[PBEsol on HSE06 geometries] beta-Si3N4 in P63/m, C on Si's site next to a vacancy of N, charge 0, spin 1/2, on the N site with 3 Si at a mean 1.73 Å, about Cs symmetry, nucleus: N with 1 C at 1.45 Å and 2 Si at 1.76 Å, 1.45 Å from the atom with the most spin (remark: the sign means little, as η is near 1): ¹⁴N quadrupole coupling constant e²qQ/h = -2.93 MHz
[r2SCAN on HSE06 geometries] AlN, Ge-on-N substitution, charge 0, spin 1/2, about C1 symmetry, nucleus: N with 4 Al at 1.88 to 1.91 Å, 3.14 Å from the atom with the most spin, mean of 2 alike: ¹⁴N quadrupole coupling constant e²qQ/h = 0.32 MHz, site spin magnetisation (Voronoi-cell integration) = 0.073 electrons